Computed values

[optB88-vdW] Ta₂WS₆ [Cm], sheet, 1L: work function = 6.16 eV
[PBE] CoFe [Cmme], (0 1 0)-oriented surface, t_film = 8.1 Å: work function = 4.83 eV